First-principles data

P4/nmm LaOF(001) grown on P4₂/nmc HfO₂(001) by r2SCAN+rVV10 => interfacial work of separation 1.86 J m-2, shortest nearest-neighbor distance across the interface 2.07 Å, interface dipole Δ -0.70 eV
P6₄22 TaSi₂(0001) grown on I4/m Ti₅Se₄(110) by r2SCAN+rVV10 => interfacial work of separation 1.93 J m-2, shortest nearest-neighbor distance across the interface 2.46 Å, work function difference (TaSi₂ minus Ti₅Se₄) 0.74 eV
P63/mmc C(0001) on Pnma BaSi2O5(100) by r2SCAN+rVV10 (remark: this method failed a lab check: work of separation) => interfacial work of separation 0.28 J m-2
Pm-3m LiTl(100) on P21/c HfO2(10-1) by r2SCAN+rVV10 (remark: this method failed a lab check: work of separation) => interfacial work of separation 1.36 J m-2
P6₃/mmc Re(0001) grown on R3m GeTe(11-20) by r2SCAN+rVV10 (remark: this method failed a lab check: work of separation) => interfacial work of separation 2.53 J m-2
R-3m LiPb(01-12) grown on Fm-3m Co₂FeAl(110) by r2SCAN+rVV10 => interfacial work of separation 1.85 J m-2, shortest nearest-neighbor distance across the interface 2.53 Å, work function difference (LiPb minus Co₂FeAl) -1.07 eV
P6₃mc CdS(0001)A grown on R-3 NiTiO₃(0001) by r2SCAN+rVV10 => interfacial work of separation 0.90 J m-2, shortest nearest-neighbor distance across the interface 2.29 Å, interface dipole Δ 0.31 eV
I4/mmm TiAl3(001) on Fm-3m HfN(100) by r2SCAN+rVV10 => interfacial work of separation 2.53 J m-2, shortest nearest-neighbor distance across the interface 2.27 Å, work function difference (TiAl₃ minus HfN) 2.14 eV
Re(0001) on SrVO3(110) (cubic perovskite structure) by r2SCAN+rVV10 (remark: the interface didn't stay intact) => interfacial work of separation 1.80 J m-2, W_adh (upper limit 2 × metal surface energy) 1.80 J m-2, Young's contact angle 116 °, interface spacing 1.29 Å
Fm-3m VN(100) grown on Fm-3m GeTe(100) by r2SCAN+rVV10 (remark: this method failed a lab check: work of separation) => interfacial work of separation 0.98 J m-2
Pmc2₁ AlGaN₂(010) [wurtzite (10-10)] grown on P2₁/m V₂O₅(001) by r2SCAN+rVV10 => interfacial work of separation 0.52 J m-2, shortest nearest-neighbor distance across the interface 1.95 Å, interface dipole Δ -1.60 eV
Pm-3m Ni3Si(110) on I-42d CuAlTe2(110) by r2SCAN+rVV10 (remark: this method failed a lab check: work of separation) => interfacial work of separation 2.49 J m-2
R-3m GeSb₂Te₄(0001) grown on R3m GeTe(11-20) by r2SCAN+rVV10 => interfacial work of separation 0.31 J m-2, shortest nearest-neighbor distance across the interface 3.32 Å, interface dipole Δ -0.08 eV
F-43m CuCl(110) grown on C2/c Y₂SiO₅(20-1) by r2SCAN+rVV10 => interfacial work of separation 0.75 J m-2, shortest nearest-neighbor distance across the interface 1.84 Å, interface dipole Δ 0.86 eV
Pbam Pb₃O₄(110) grown on P6₃/mmc MoSe₂(0001) by r2SCAN+rVV10 => interfacial work of separation 0.34 J m-2, shortest nearest-neighbor distance across the interface 3.46 Å, interface dipole Δ -0.07 eV
Sb(0001)/Ta-terminated tungsten carbide-type TaN(0001) interface by r2SCAN+rVV10 => interfacial work of separation 2.11 J m-2, W_adh (upper limit 2 × metal surface energy) 0.60 J m-2, Young's contact angle 0 °, interface spacing 2.41 Å